| Crystal | Space group | System | Method | Remark | Result | measured |
|---|---|---|---|---|---|---|
| FrAgCu2Te2 | #12 | - | r2SCAN+D3(BJ)-ATM | - | theoretical band gap 1.51 eV | - |
| silver aluminum sulfide | #115 | - | HSE06 | - | formation energy -0.86 eV per atom | - |
| TiCoSi | P-62m | +2.4% uniaxial strain along [11-20], other dimensions held | PET-MAD-S 1.6 (machine-learned potential) | - | energy relative to the unstrained cell 6.185 meV/atom; uniaxial stress, positive in tension 6.404 GPa | - |
| AlBPSb | #156 | - | PBEsol+SOC | - | volume 19.3 Å³ per atom | - |
| potassium phosphide | #194 | +3.6% biaxial strain in the (0001) plane, other dimensions held | r²SCAN | - | theoretical smallest direct gap 0.538 eV | - |
| zinc blende aluminum antimonide | - | -3.6% biaxial strain in the (001) plane, other dimensions held | DD-RSH-CAM | - | theoretical smallest direct gap 2.588 eV | unstrained AlSb (F-43m): smallest direct gap 2.3 eV (300 K) |
| CSi7 | #160 | - | BEEF-vdW | - | volume 17.9 Å³ per atom | - |
| SrNi | #194 | on the lattice of BaNi | HSE06 | without LO-TO splitting | highest zone-center phonon frequency 216 cm⁻¹ | - |